Y2PdAu3Ga4 intermetallic in P-4m2, #115, neutral Pd(i) center, supercell of 30 atoms
functional: DFT-PBEsol
D(E) averaged from about 0.4 eV below to about 0.4 eV above E_F: 0.457 states/eV per atom

Sc2GeN in P63/mmc
functional: DFT-HSE06
remark: doubtful: it includes the strain energy of another functional's geometry
formation energy per atom: -1.40 eV per atom

Yb3Cu4Si4 in C2/m
functional: DFT-PBEsol
remark: doubtful: two programs disagree under PBEsol
D(E) averaged from about 0.4 eV below to about 0.4 eV above E_F: 3.356 states/eV per atom

MnCo4 intermetallic in I4/m, #87
functional: DFT-r2SCAN
average volume per atom: 11.4 Å³/atom